{"compound": "Ag2CdGeTe2Se2", "space_group": "C2, #5", "method": "r2SCAN meta-GGA", "electron-phonon coupling λ with 0.1 holes per atom in r2SCAN": 0.40, "logarithmic mean energy of the phonons that couple with 0.1 holes per atom in r2SCAN [meV]": 5.9, "superconducting temperature by anisotropic theory with 0.1 holes per atom in r2SCAN [K]": 0.2, "superconducting temperature with 0.1 holes per atom in r2SCAN [K]": 0.2}
{"compound": "AgSeCN", "space_group": "R3m, #160", "method": "r2SCAN meta-GGA", "electron-phonon coupling λ with 0.1 holes per atom in r2SCAN": 0.32, "logarithmic mean energy of the phonons that couple with 0.1 holes per atom in r2SCAN [meV]": 5.3, "superconducting temperature by anisotropic theory with 0.1 holes per atom in r2SCAN [K]": 0.0, "superconducting temperature with 0.1 holes per atom in r2SCAN [K]": 0.0}
{"compound": "cubic cadmium selenide", "space_group": "F-43m, #216", "method": "r2SCAN meta-GGA", "electron-phonon coupling λ with 0.1 holes per atom in r2SCAN": 0.20, "logarithmic mean energy of the phonons that couple with 0.1 holes per atom in r2SCAN [meV]": 6.3, "superconducting temperature by anisotropic theory with 0.1 holes per atom in r2SCAN [K]": 0.0, "superconducting temperature with 0.1 holes per atom in r2SCAN [K]": 0.0}
{"compound": "Cd4BeTe5", "space_group": "I-4, #82", "method": "r2SCAN meta-GGA", "electron-phonon coupling λ with 0.1 holes per atom in r2SCAN": 0.33, "logarithmic mean energy of the phonons that couple with 0.1 holes per atom in r2SCAN [meV]": 8.1, "superconducting temperature by anisotropic theory with 0.1 holes per atom in r2SCAN [K]": 0.0, "superconducting temperature with 0.1 holes per atom in r2SCAN [K]": 0.0}
{"compound": "Al2SnTe", "space_group": "I-42d, #122", "method": "r2SCAN meta-GGA", "electron-phonon coupling λ with 0.1 holes per atom in r2SCAN": 0.93, "logarithmic mean energy of the phonons that couple with 0.1 holes per atom in r2SCAN [meV]": 8.3, "superconducting temperature by anisotropic theory with 0.1 holes per atom in r2SCAN [K]": 5.5, "superconducting temperature with 0.1 holes per atom in r2SCAN [K]": 5.4}
{"compound": "MgHgSn2P4", "space_group": "I-4", "method": "r2SCAN meta-GGA", "electron-phonon coupling λ with 0.1 holes per atom in r2SCAN": 0.39, "logarithmic mean energy of the phonons that couple with 0.1 holes per atom in r2SCAN [meV]": 11.3, "superconducting temperature by anisotropic theory with 0.1 holes per atom in r2SCAN [K]": 0.3, "superconducting temperature with 0.1 holes per atom in r2SCAN [K]": 0.3}
{"compound": "MgHgCd2Se4", "space_group": "I-42m, #121", "method": "r2SCAN meta-GGA", "electron-phonon coupling λ with 0.1 holes per atom in r2SCAN": 0.29, "logarithmic mean energy of the phonons that couple with 0.1 holes per atom in r2SCAN [meV]": 6.6, "superconducting temperature by anisotropic theory with 0.1 holes per atom in r2SCAN [K]": 0.0, "superconducting temperature with 0.1 holes per atom in r2SCAN [K]": 0.0}
{"compound": "Cu2ZnGeSe2S2", "space_group": "C2", "method": "r2SCAN meta-GGA", "electron-phonon coupling λ with 0.1 holes per atom in r2SCAN": 0.26, "logarithmic mean energy of the phonons that couple with 0.1 holes per atom in r2SCAN [meV]": 14.4, "superconducting temperature by anisotropic theory with 0.1 holes per atom in r2SCAN [K]": 0.0, "superconducting temperature with 0.1 holes per atom in r2SCAN [K]": 0.0}
{"compound": "In2GeTe", "space_group": "I-42d, #122", "method": "r2SCAN meta-GGA", "electron-phonon coupling λ with 0.1 holes per atom in r2SCAN": 0.51, "logarithmic mean energy of the phonons that couple with 0.1 holes per atom in r2SCAN [meV]": 7.4, "superconducting temperature by anisotropic theory with 0.1 holes per atom in r2SCAN [K]": 0.9, "superconducting temperature with 0.1 holes per atom in r2SCAN [K]": 0.9}
{"compound": "Bi2SnTe4", "space_group": "R-3m, #166", "method": "r2SCAN meta-GGA", "electron-phonon coupling λ with 0.1 holes per atom in r2SCAN": 1.08, "logarithmic mean energy of the phonons that couple with 0.1 holes per atom in r2SCAN [meV]": 7.4, "superconducting temperature by anisotropic theory with 0.1 holes per atom in r2SCAN [K]": 7.3, "superconducting temperature with 0.1 holes per atom in r2SCAN [K]": 6.9}
{"compound": "BaAg2SnS4", "space_group": "I222, #23", "method": "r2SCAN meta-GGA", "electron-phonon coupling λ with 0.1 holes per atom in r2SCAN": 1.04, "logarithmic mean energy of the phonons that couple with 0.1 holes per atom in r2SCAN [meV]": 3.8, "superconducting temperature by anisotropic theory with 0.1 holes per atom in r2SCAN [K]": 3.5, "superconducting temperature with 0.1 holes per atom in r2SCAN [K]": 3.0}
{"compound": "Ag2HgSiTeS3", "space_group": "Cm, #8", "method": "r2SCAN meta-GGA", "electron-phonon coupling λ with 0.1 holes per atom in r2SCAN": 0.30, "logarithmic mean energy of the phonons that couple with 0.1 holes per atom in r2SCAN [meV]": 8.3, "superconducting temperature by anisotropic theory with 0.1 holes per atom in r2SCAN [K]": 0.0, "superconducting temperature with 0.1 holes per atom in r2SCAN [K]": 0.0}
{"compound": "KCdAs", "space_group": "P4/nmm, #129", "method": "r2SCAN meta-GGA", "electron-phonon coupling λ with 0.1 holes per atom in r2SCAN": 0.15, "logarithmic mean energy of the phonons that couple with 0.1 holes per atom in r2SCAN [meV]": 11.1, "superconducting temperature by anisotropic theory with 0.1 holes per atom in r2SCAN [K]": 0.0, "superconducting temperature with 0.1 holes per atom in r2SCAN [K]": 0.0}
{"compound": "MgCdSi2P4", "space_group": "I-4, #82", "method": "r2SCAN meta-GGA", "electron-phonon coupling λ with 0.1 holes per atom in r2SCAN": 0.58, "logarithmic mean energy of the phonons that couple with 0.1 holes per atom in r2SCAN [meV]": 18.7, "superconducting temperature by anisotropic theory with 0.1 holes per atom in r2SCAN [K]": 4.0, "superconducting temperature with 0.1 holes per atom in r2SCAN [K]": 3.7}
{"compound": "MgHgCd2S4", "space_group": "I-42m, #121", "method": "r2SCAN meta-GGA", "electron-phonon coupling λ with 0.1 holes per atom in r2SCAN": 0.26, "logarithmic mean energy of the phonons that couple with 0.1 holes per atom in r2SCAN [meV]": 8.3, "superconducting temperature by anisotropic theory with 0.1 holes per atom in r2SCAN [K]": 0.0, "superconducting temperature with 0.1 holes per atom in r2SCAN [K]": 0.0}
{"compound": "Cd4BeSe5", "space_group": "I-4, #82", "method": "r2SCAN meta-GGA", "electron-phonon coupling λ with 0.1 holes per atom in r2SCAN": 0.32, "logarithmic mean energy of the phonons that couple with 0.1 holes per atom in r2SCAN [meV]": 9.9, "superconducting temperature by anisotropic theory with 0.1 holes per atom in r2SCAN [K]": 0.0, "superconducting temperature with 0.1 holes per atom in r2SCAN [K]": 0.0}